Calculated properties

When Ru6GaGe (P-6m2) is calculated with LAK (remark: doubtful: the cell and its end members may not have kept one structure), the ΔE_mix vs. P63/mmc Ru3Ge and P63/mmc Ru3Ga is -0.837 meV per atom.